Calculated properties

Compound & Space group & System & Theory & Remark & Result \\
\hline
trigonal InScYN3 & #156 & - & vdW-DF2 & - & lowest q = 0 optical phonon frequency ν_opt (minus sign if imaginary) 85.51 cm-1 \\
tetragonal Zr3HfO8 & #115 & +1.8% shear strain between [110] and [001] & PBEsol & - & energy difference ΔE with respect to the unstrained lattice 0.333 meV/atom; shearing stress (τ) 0.559 GPa \\
monoclinic CoPd4PtSi3 & #6 & - & PBEsol & - & ρ 10.35 g/cm^3; average nearest-neighbor distance ⟨dNN⟩ 2.417 Å; a-axis lattice constant 6.390 Å; b 3.394 Å; c 6.456 Å; cell angle beta (conventional cell) 119.0 ° \\
CdInAlO4 & Imma & +4.5% biaxial strain in the (001) plane & PBE & - & a-axis lattice constant 6.355 Å; b 6.712 Å; c 8.488 Å; ρ 5.838 g/cm^3; average nearest-neighbor distance ⟨dNN⟩ 2.029 Å; shortest center-to-vertex distance in the O coordination polyhedron 1.903 Å \\
rhombohedral Co13Mo11V2 & #166 & - & PBE & - & net magnetization 0.09 μB per atom \\
GaAlAs2 & P3m1 & - & PBE & without LO-TO splitting & top zone-centre optical mode 346 cm-1 \\
hexagonal Au10SrBa & #191 & - & PET-OMAD-S (machine-learned potential) & - & formation energy -0.42 eV atom⁻¹ \\
rhombohedral Sb2Ga3P5 & #160 & - & PBEsol & - & ρ 4.371 g/cm^3; average nearest-neighbor distance ⟨dNN⟩ 2.431 Å; a-axis lattice constant 3.827 Å; c 54.60 Å; average Sb-site bond length (4 nearest neighbors) 2.706 Å \\
β-ZnPd & #123 & +1.6% uniaxial strain along [001], other dimensions held & PET-MAD-S 1.6 (machine-learned potential) & without LO-TO splitting & top zone-centre optical mode 191 cm-1 \\
olivine MgLiPO4 & - & on the lattice of LiMnPO4 & PBEsol & - & average nearest-neighbor distance ⟨dNN⟩ 1.715 Å; average Mg-site bond length (6 nearest neighbors) 2.145 Å \\
orthorhombic Ti2Ta2CN3 & #25 & on the lattice of Hf2Ti2CN3 & rSCAN & - & electronic density of states near the Fermi level (within about 0.2 eV) 0.419 states/eV per atom \\
monoclinic Ni2PtTaSi4 & #6 & - & PBE & doubtful: it includes the strain energy of another functional's geometry & formation energy -0.34 eV atom⁻¹ \\
rock salt HfN & #225 & - & PET-OMat-S (machine-learned potential) & without LO-TO splitting & top zone-centre optical mode 475 cm-1 \\
kutnohorite MnCaC2O6 & - & - & AM05 & - & net magnetization 0.50 μB per atom \\
tetragonal NiFeMn2 & #123 & +0.5% biaxial strain in the (100) plane & MEAM (force field) & - & energy difference ΔE with respect to the unstrained lattice 0.297 meV/atom; mean in-plane normal stress in the tension-positive convention 0.783 GPa \\
orthorhombic ZnMg3O4 & #65 & +1.5% uniaxial strain along [100] & rigid-ion Morse (force field) & - & volume 9.5 Å3/atom \\
tetragonal Ti2ZrPb3O9 & #99 & - & PBE & - & direction-averaged hole mass mh (harmonic mean) 0.622 m0; shear modulus (VRH average) 31.49 GPa; polycrystalline Young's modulus (Hill) 80.13 GPa; second-order elastic constant C11 174.3 GPa; second-order elastic constant C12 76.69 GPa \\
RuTiS4 & Cmmm & at 2.5 GPa & PBEsol & - & volume 17.6 Å3/atom \\
MoSe2 & - & two-dimensional (2D) nanosheet & LDA & - & ionisation energy 5.57 eV \\
WMo2VS8 & Imm2 & -2.4% biaxial strain in the (010) plane & rev-vdW-DF2 & - & electronic density of states near the Fermi level (within about 0.4 eV) 0.289 states/eV per atom; energy difference ΔE with respect to the unstrained lattice 18.02 meV/atom; mean in-plane normal stress in the tension-positive convention -6.994 GPa \\
tetragonal TiCu4S4 & #121 & - & LDA & - & theoretical energy band gap 1.38 eV \\
orthorhombic AuAsSn2O6 & #25 & on the lattice of AuSbSn2O6 & PBE & - & average nearest-neighbor distance ⟨dNN⟩ 2.057 Å; average As-site bond length (4 nearest neighbors) 1.999 Å \\
orthorhombic ZrHf2Cr3N6 & #38 & at 8 GPa & PBEsol & - & electronic density of states near the Fermi level (within about 0.4 eV) 0.338 states/eV per atom; spin polarization near EF 3.48 %; largest atomic spin magnetic moment 2.477 μ_B \\
InGaPSb & R3m & -2.4% uniaxial strain along [0001], other dimensions held & WC & - & electronic density of states near the Fermi level (within about 0.2 eV) 0.141 states/eV per atom \\